First-principles data

a-InGaZnO4 (cooling rate 3 K/ps), O atom (bonded to 1 In, 1 Ga and 1 Zn; 3.26 Å from the defect) at interstitial H (charge -1; as H on metal; nearest metals Zn at 1.8 Å, Zn at 2.0 Å, Ga at 2.0 Å, Ga at 2.8 Å and Zn at 3.1 Å) | LAK on r2SCAN geometries (remark: such values missed their lab check; a learned potential made the glass; usually not the lowest form at this charge) | ¹⁷O quadrupole coupling constant (C_Q): 5.55 MHz
Ga2O3 with an amorphous structure, O atom (bonded to 3 Ga; 3.79 Å from the defect) at interstitial H (charge +1; as a hydroxyl; nearest metals Ga at 2.4 Å, Ga at 2.5 Å, Ga at 2.7 Å, Ga at 3.1 Å and Ga at 3.3 Å) | r²SCAN (remark: such values missed their lab check; a learned potential made the glass; includes a lasting rearrangement of the glass) | ¹⁷O quadrupole coupling constant (C_Q): 6.17 MHz | EFG asymmetry parameter η: 0.35